DFT results

When a (11-20) slab of PtFeO2 (platinum iron oxide) (space group R-3m) (6.9 Å film) is calculated with HSE06, the theoretical band gap is 0.0 eV.